Calculated properties

At the r²SCANh level, Hg$_3$CdS$_4$ in P-43m (ε$_{biax}$ = +3% in the (110) plane, all other strains zero) shows a computed VBM–CBM gap of 0.55 eV.
According to PBEsol+DMFT, NbPt2SSe5 in Cm has a computed VBM–CBM gap of 0.00 eV.